Na4Br3Cl [Pm-3m, No. 221] by GLLB-SC -> harmonic mean of the directional hole effective masses 1.284 m_e
Y2Sc3N5 [C2/m, No. 12], +1.6% strain along [100], no Poisson relaxation by PBEsol -> mean nearest-neighbour (NN) spacing 2.272 Å, distance from nitrogen to the closest atom in its first coordination shell 2.254 Å, largest N–ligand distance in the first coordination shell 2.414 Å
gamma-CuBr, initial structure: zinc blende by LDA -> relative total energy (P63/mmc phase taken as zero) -52.53 meV atom⁻¹
Ni4GeSi3 [Pm, No. 6], in the unit cell of Pt4GeSi3 by PBE -> mean nearest-neighbour (NN) spacing 2.413 Å, mean Ni-site bond distance (CN = 10) 2.719 Å
ZnCdGaAl3O8 [R3m, No. 160], -1.5% isotropic strain within the (0001) plane by PBEsol -> harmonic mean of the directional hole effective masses 0.930 m_e, strain energy per atom 5.141 meV atom⁻¹, half-trace of the in-plane stress tensor (compression negative) -5.452 GPa
alpha-quartz SiO2 [P3221] by PBEsol+D3(BJ) -> average electron effective mass 0.83 m_e; vs lab value: SiO2 (amorphous): electron mass = 0.5 m_e (film, tunnelling effective mass, thermally grown thin oxide, Fowler-Nordheim tunnelling)
ThGeSe [I4/mmm, No. 139], +2.4% strain along [100], no Poisson relaxation by r2SCAN (remark: doubtful) -> density of electronic states g(E) within roughly 0.2 eV on either side of the Fermi level 0.141 states/eV per atom
PtTiSi2 [Pmn21] by AM05 -> density of electronic states g(E) within roughly 0.2 eV on either side of the Fermi level 0.353 states/eV per atom
rock-salt BN by rVV10 -> bulk modulus 354 GPa; vs lab value: BN (cubic, F-43m): bulk modulus = 369 GPa
HgZnS2 [P3m1, No. 156] by PET-OMat-S (machine-learned potential) -> Voigt–Reuss–Hill shear modulus 23.68 GPa, polycrystalline Young's modulus (Hill) 62.51 GPa, c11 84.44 GPa, c12 42.12 GPa, c13 39.14 GPa, c33 113.6 GPa
SrHfO3 [Imma, No. 74] by PBEsol -> largest Sr–ligand distance in the first coordination shell 2.615 Å
Mg2Ge2N3Cl3 [R3, No. 146], +2.4% isotropic strain within the (10-10) plane by PBEsol -> average electron effective mass 0.36 m_e